Simulation summary

rev-vdW-DF2 gives Ni(tmeda)Cl2 adsorbed on Al/Ni-terminated NiAl(110) precovered with 3.0 CH3CH(CH2)CH3 per nm² (1.64 nm² cell, tmeda: tetramethylethylenediamine) a shortest bond from adsorbate Cl to surface Ni of 2.54 Å, a shortest bond from adsorbate Cl to surface Al of 2.37 Å, a longest Ni-N bond length within the adsorbate of 2.13 Å, a longest C-N bond length within the adsorbate of 1.48 Å, a C-C bond length within the adsorbate of 1.51 Å and a longest Ni-Cl bond length within the adsorbate of 2.37 Å.
rev-vdW-DF2 gives SiHCl2 adsorbed on Ni-terminated δ-Ni2Si(100) (axes b < a < c) precovered with 22.9 Ni per nm² (1.05 nm² of surface per periodic cell) a shortest bond from adsorbate Cl to surface Ni of 2.27 Å, a shortest bond from adsorbate Si to surface Ni of 2.22 Å, a shortest bond from adsorbate H to surface Ni of 1.55 Å, a longest Cl-Si bond length within the adsorbate of 2.33 Å and a Si-H bond length within the adsorbate of 1.75 Å.